Simulation summary

Formula, Space group, System, Theory, Remark, Result
InGaZnO4, P2/m, "N on O's site next to Si on Ga's site, Ga and Zn ordered in rows, charge +2, C1 symmetry, local vibrational mode: the 3rd highest of 3", RPBE at r2SCAN's lattice, "its lab check passed, but had no case like this", mode frequency (harmonic) 806 1/cm
"hydroxylated monoclinic HfO2(-111), with 2.3 terminal OH and 2.3 bridging OH per nm²", -, "band of the O-C stretch of C bonded to Mo and O (the higher in wavenumber of 2 such; one mode per cell) at the reacting site after the step Mo(CO)6 → Mo(CO)5* + CO, 1.3 nm² cell", DFT (PBEsol), such values missed their lab check in r2SCAN+rVV10; the product may have lower forms, harmonic normal-mode frequency 1901 1/cm
hydrogen-covered 2×1 silicon (001) surface, -, "band of the Si-H stretch of SiH bonded to two Si (one mode per cell) at the reacting site after the step H* + H* → H2(g) (with both atoms from the first of two neighbouring top atoms that aren't dimerised (SiH-H and SiH-H); each site atom also has an outer H), 2.4 nm² per periodic cell", DFT (PBEsol), the product may have lower forms, harmonic normal-mode frequency 2091 1/cm
quartz (silicon(IV) oxide), P3221, "(Li_i–C_Si) defect complex, charge -1, C1 symmetry, local vibrational mode: the highest of 3, mainly a stretch of O-C", RPBE at r2SCAN's lattice, "its lab check passed, but had no case like this", mode frequency (harmonic) 1252 1/cm
4H-carborundum, -, "(Ti_Si–C_Si) defect complex, 4H polytype, charge 0, C1 symmetry, local vibrational mode: the highest of 5 found about its light atoms, mostly of atoms other than the defect's C, in a phonon gap", HSE06 at r2SCAN's lattice, "its lab check passed, but had no case like this; the defect has a further local mode, which wasn't calculated", mode frequency (harmonic) 735 1/cm
hydroxylated α-Al2O3(0001) surface with 15.3 bridging OH groups per nm², -, "band of the O-H stretch of hydrogen-bonded OH bonded to two Al (the lower in wavenumber of 2 such; one mode per cell) at the reacting site after the step O-H* + Hf(MeCp)2Me(OMe) → O-Hf(MeCp)2(OMe)* + CH4, 1.4 nm² per periodic cell", rev-vdW-DF2, such values missed their lab check in r2SCAN+rVV10; the product may have lower forms, harmonic normal-mode frequency 3323 1/cm
β-Si3N4(0001) surface terminated with 6.0 NH2 and 6.0 NH per nm², -, "band of the rock of CH3 bonded to N (the 3rd highest in wavenumber of 4 such; 4 modes per cell) at the reacting site after the step N-H* + HfCp(NMe2)3 → N-Hf(C5H5)(NMe2)2* + HNMe2, 1.5 nm² per periodic cell", r2SCAN+rVV10, such values missed their lab check in r2SCAN+rVV10; the product may have lower forms, mean harmonic wavenumber weighted by IR intensity 1073 1/cm; ν̃_harm with H replaced by ²H 829 1/cm
zircon-type hafnium(IV) silicate, -, "(H_i–H_i) defect complex, charge -2, C2 symmetry, local vibrational mode: the highest of 4, shared by the defect's H and H", r2SCAN meta-GGA, -, mode frequency (harmonic) 2135 1/cm; ω_harm (H → D at both defect H sites) 1530 1/cm
beta-gallium sesquioxide, -, "(H_i–Mg_Ga) defect complex, charge 0, at a 6-fold site of Ga, C1 symmetry, local vibrational mode: the highest of 2, mainly a stretch of O-H", RPBE at r2SCAN's lattice, "rough, as the stretch pulls hard on its neighbours", mode frequency (harmonic) 3234 1/cm
gaseous HCN, -, name: hydrogen cyanide, ωB97X-D3(BJ), -, harmonic vibrational frequency of mode 1 of 4 (ascending order) 786 1/cm; harmonic vibrational frequency of mode 2 of 4 (ascending order) 788 1/cm; harmonic vibrational frequency of mode 3 of 4 (ascending order) 2240 1/cm; harmonic vibrational frequency of mode 4 of 4 (ascending order) 3462 1/cm
gaseous NbF2Cl⁻, -, "quartet, anion of: chlorodifluoroniobium", ωB97X-D3(BJ), a ground state's spin is unsure, harmonic vibrational frequency of mode 1 of 6 (ascending order) 81 1/cm; harmonic vibrational frequency of mode 2 of 6 (ascending order) 93 1/cm; harmonic vibrational frequency of mode 3 of 6 (ascending order) 135 1/cm; harmonic vibrational frequency of mode 4 of 6 (ascending order) 322 1/cm; harmonic vibrational frequency of mode 5 of 6 (ascending order) 549 1/cm; harmonic vibrational frequency of mode 6 of 6 (ascending order) 554 1/cm
"GaN(0001) with a full mixed monolayer on the first-layer Ga atoms (75% OH, 25% H2O)", -, "band of the scissor of OH2 bonded to Ga (the higher in wavenumber of 2 such; one mode per cell), 1.0 nm² per periodic cell", r2SCAN+rVV10, the slab has an unscreened polarization field, harmonic normal-mode frequency 1584 1/cm; ν̃_harm with H replaced by ²H 1148 1/cm
diamond-cubic germanium, Fd-3m, "(H_i–N_Ge) defect complex, at the measured lattice, charge 0, C3v symmetry, local vibrational mode: the 2nd highest of 4, a bend or wag of H across its bond to N, 2-fold degenerate", r2SCAN meta-GGA, -, mode frequency (harmonic) 1080 1/cm; vibrational wavenumber in the harmonic approximation using a cell with 64 sites and a single k point 1071 1/cm; harmonic vibrational frequency of the deuterated defect (H → D) 778 1/cm; harmonic wavenumber after ¹⁴N → ¹⁵N isotopic substitution at the defect N atom 1078 1/cm
2H-tungsten(IV) selenide, -, "(H_i–H_i) defect complex, 2H polytype, at the measured lattice, charge 0, Ci but nearly C2h symmetry, local vibrational mode: the 4th highest of 5, mainly a rattling of the whole H2 molecule", r2SCAN meta-GGA, -, mode frequency (harmonic) 617 1/cm; ω_harm (H → D at both defect H sites) 444 1/cm
bare (110)-oriented Mo, -, "band of the in-plane vibration of H bonded to three Mo (mixed with the up-and-down vibration of H bonded to three Mo; 2 modes per cell) at the reacting site after the step EtSH → SEt* + H* (EtSH dissociates at a bond to H), 1.1 nm² per periodic cell", rev-vdW-DF2, such values missed their lab check in r2SCAN+rVV10; the product may have lower forms, mean harmonic wavenumber weighted by IR intensity 725 1/cm
gaseous PtCl3⁻, -, "singlet, anion of: platinum trichloride", ωB97X-D3(BJ), -, harmonic vibrational frequency of mode 1 of 6 (ascending order) 96 1/cm; harmonic vibrational frequency of mode 2 of 6 (ascending order) 119 1/cm; harmonic vibrational frequency of mode 3 of 6 (ascending order) 123 1/cm; harmonic vibrational frequency of mode 4 of 6 (ascending order) 340 1/cm; harmonic vibrational frequency of mode 5 of 6 (ascending order) 344 1/cm; harmonic vibrational frequency of mode 6 of 6 (ascending order) 392 1/cm